DFT results

ClF (space group P21/c), at 6 GPa by DFT-LDA => lowest optical phonon at the zone centre (negative if imaginary) 87.16 cm⁻¹
ordered Sc2Se0.5S2.5 (space group No. 6) by DFT (PBEsol) => longitudinal speed of sound in a polycrystal 4.977 km/s, transverse speed of sound in a polycrystal 2.837 km/s, elastic Debye temperature 336.7 K
SrZn2O3 (space group No. 71) by HSE06 hybrid DFT => calculated band gap 2.99 eV
TaOCl2Br (space group C2/m) by vdW-DF-C09 (remark: without LO-TO splitting) => highest zone-center phonon 515 cm-1
YB2 (space group No. 139) by RPA@r2SCAN (remark: doubtful: it includes the strain energy of another functional's geometry) => formation energy 0.27 eV/atom
ordered AlP0.75As0.25 (space group No. 38) by r2SCAN meta-GGA => formation energy -0.71 eV/atom
PtCd3 (space group No. 123) by PET-OMAD-S (machine-learned potential) => volume 18.6 Å³/atom
Pb2GaNbO6 (space group I4/m) by DFT-LDA => formation energy -2.23 eV/atom
Ba2SrLa3Ca6 (space group No. 107) by DFT (PBEsol) => calculated band gap 0.00 eV
Rh2ZnIn (space group No. 123) by HSE06 hybrid DFT => lowest optical phonon at the zone centre (negative if imaginary) 135.6 cm⁻¹
MgCd3Zn3Se7 (space group R3m) by r2SCAN+D4 => calculated smallest direct gap 1.382 eV
ordered RbCd0.5Zn0.5Sb (space group No. 187) by DFT-LDA => formation energy -0.36 eV/atom
Rh2Co3 (space group No. 139) by PBEsol+DMFT => largest lasting moment of a d shell in the paramagnet 0.932 μB, largest instantaneous moment of a d shell 1.665 μB, mass enhancement of the quasiparticles 2.258
CaIn2P2 (space group No. 166) by DFT-LDA => formation energy -0.64 eV/atom
ordered Ta0.25Nb0.75B (space group No. 8) by HISS => calculated band gap 0.00 eV
Mn3Mo (space group No. 71), under biaxial strain of -0.8% in the (001) plane by TM => calculated band gap 0.00 eV